Computed values

one fluorine atom introduced into the amorphous Ta75Si25 structure, one simulation cell, energetically preferred site, four Ta atoms at 2.18, 2.18, 2.23 and 2.25 Å, ZPE neglected by r²SCAN (remark: not checked against measurements; a learned potential made the glass) -> incorporation energy per atom at the most stable site (F2 gas reference) -2.43 eV
one oxygen atom introduced into the amorphous Mo36Si18N46 structure, single periodic cell, energetically preferred site, surrounded by Si at 1.62 Å, Si at 1.64 Å, N at 2.56 Å, static energies without ZPE by RPBE on rescaled r2SCAN geometries (remark: not checked against measurements; a most stable site has a host atom moved to another place, and a lower one may have been missed; a learned potential made the glass) -> solution energy per atom at the energetically most favourable site, relative to spin-triplet O2(g) -2.82 eV